Computed values

When Fm-3m Au(111) on Pnma SnS(100) is calculated with r²SCAN+rVV10 with HSE06 band edges (remark: this method failed a lab check: a barrier's change between two metals on one substrate), the n-type SBH is 0.713 eV and the p-type SBH is 0.516 eV.
We ran r²SCAN on GeTi3 (Pm-3m) and found that its density is 5.62 g/cm³, its energy above the convex hull of competing phases is 89 meV atom⁻¹, its atomisation energy per atom is 4.90 eV per atom and its DOS at E_F is 0.84 per eV per atom.
When cubic ThN (100) grown on cubic Co (100) is calculated with r²SCAN+rVV10, the interface separation energy is 2.74 J m⁻², the shortest distance across the interface is 3.03 angstrom and the contact potential difference is -1.66 eV.
We ran r²SCAN+rVV10 with HSE06 band edges on orthorhombic Ag3PS4 (010) with a hexagonal Tc (0001) overlayer (remark: this method failed a lab check: a barrier's change between two metals on one substrate) and found that its n-type SBH is 1.50 eV and its p-type SBH is 0.791 eV.
When cubic CaS (100) grown on orthorhombic Sb2Se3 (100) is calculated with r²SCAN+rVV10, the interface separation energy is 0.322 J m⁻², the shortest distance across the interface is 2.96 angstrom and the interface dipole (ID) is -0.196 eV.
We ran r²SCAN+rVV10 with HSE06 band edges on a film of tetragonal FeF2 (101) on monoclinic CaAl4O7 (100) and found that its valence band discontinuity ΔE_v (positive if higher in FeF2) is 2.22 eV and its conduction band discontinuity ΔE_c (positive if higher in FeF2) is 0.0526 eV.
We ran r²SCAN+rVV10 on P-1 HfZrO4(110) [baddeleyite (110)] on P63/m PrBr3(11-20) and found that its interface separation energy is 0.285 J m⁻², its shortest distance across the interface is 2.97 angstrom and its interface dipole (ID) is 0.265 eV.
We ran r²SCAN on Pd2HfIn (Fm-3m) and found that its volume is 17.5 A^3/atom.
We ran HSE06 + spin-orbit coupling on an In0.1875Al0.125Ga0.6875As/Ga0.875In0.125As heterostructure (substrate: GaAs(001)) and found that its conduction band discontinuity ΔE_c (positive if higher in Ga0.875In0.125As) is -0.0940 eV, its valence band discontinuity ΔE_v (positive if higher in In0.1875Al0.125Ga0.6875As) is -0.0461 eV, its calculated band gap E_g of In0.1875Al0.125Ga0.6875As is 1.23 eV and its calculated band gap E_g of Ga0.875In0.125As is 1.09 eV.
We ran r²SCAN+rVV10 on hexagonal AuSn (0001) grown on cubic SrO (100) (remark: this method failed a lab check: work of separation) and found that its interface separation energy is 0.903 J m⁻².
We ran r²SCAN+rVV10 with HSE06 band edges on Fm-3m NaF(100) on F-43m CdSe(110) and found that its valence band discontinuity ΔE_v (positive if higher in NaF) is -3.96 eV and its conduction band discontinuity ΔE_c (positive if higher in NaF) is 3.49 eV.
When cubic BaF2 (110) grown on trigonal BaZnO2 (10-10) is calculated with r²SCAN+rVV10, the interface separation energy is 1.03 J m⁻², the shortest distance across the interface is 1.94 angstrom and the interface dipole (ID) is -0.289 eV.